DFT results

Calculations on ordered Hg0.5Cd0.5Se0.5Te0.5 (space group Pmn21) with r2SCAN yield a ΔEf of -0.4 eV/atom.
Calculations on ZnLa2MnO6 (space group R-3) with PBEsol yield a ΔEf of -2.7 eV/atom.
Calculations on NbCu2 (space group Immm) with RPA@PBEsol (remark: doubtful: it includes the strain energy of another functional's geometry) yield a ΔEf of 0.1 eV/atom.
With rev-vdW-DF2, we obtain for AlBiS (space group C2/m) a ΔEf of -0.6 eV/atom.
With HSE06, we obtain for BaSr2Hg4 (space group Immm) a ΔEf of -0.5 eV/atom.
With SevenNet-0 (machine-learned potential), we obtain for NaLi2AcBi2 (space group P-3m1) a ΔEf of -0.7 eV/atom.
Calculations on BiGa2AlN4 (space group Ama2) with optB88-vdW (remark: doubtful: it includes the strain energy of another functional's geometry) yield a ΔEf of -0.4 eV/atom.
Calculations on MgHg5Se6 (space group R32) with r2SCAN yield a ΔEf of -0.3 eV/atom.
Calculations on BiCo2F9 (space group P321) with optB88-vdW (remark: doubtful: it includes the strain energy of another functional's geometry) yield a ΔEf of -2.2 eV/atom.
Calculations on C14H20MnN2O10 (space group P-1) with vdW-DF2 yield a ΔEf of -0.6 eV/atom.
With revTPSS, we obtain for AgRu7 (space group Fm-3m) (remark: doubtful: it includes the strain energy of another functional's geometry) a ΔEf of 0.4 eV/atom.
With MACE-MPA-0 (machine-learned potential), we obtain for NbWCu2Al4 (space group C2) a ΔEf of -0.1 eV/atom.
Calculations on BiPSe3 (space group P21/m) with AM05 yield a ΔEf of -0.2 eV/atom.
Calculations on Al5Te6 (space group C2/m) with HSE06 yield a ΔEf of -0.4 eV/atom.
With r2SCAN, we obtain for TaVMoGa4 (space group I-4m2) a ΔEf of -0.2 eV/atom.
With PBEsol, we obtain for AlB4N3As2 (space group R3m) a ΔEf of -0.3 eV/atom.
Calculations on Rb2InBiBr6 (space group R3) with SCAN yield a ΔEf of -1.4 eV/atom.
Calculations on V2CrIr9 (space group P4/mmm) with MACE-MPA-0 (machine-learned potential) yield a ΔEf of -0.4 eV/atom.
With PBEsol, we obtain for AgInOS (space group P21/c) a ΔEf of -0.8 eV/atom.
With mBEEF, we obtain for Ti6C5S (space group C2/m) (remark: doubtful: it includes the strain energy of another functional's geometry) a ΔEf of -1.0 eV/atom.
Calculations on Sc4CoNi3 (space group Pmm2) with PBEsol yield a ΔEf of -0.4 eV/atom.
With optB88-vdW, we obtain for C3H5Br5NNb (space group Pna21) (remark: doubtful: it includes the strain energy of another functional's geometry) a ΔEf of -0.6 eV/atom.
Calculations on ordered In0.75Al0.25P0.5Sb0.5 (space group Amm2) with PET-OMAD-S (machine-learned potential) yield a ΔEf of -0.1 eV/atom.
Calculations on TaW2Cu (space group Fm-3m) with OFR2 yield a ΔEf of 0.4 eV/atom.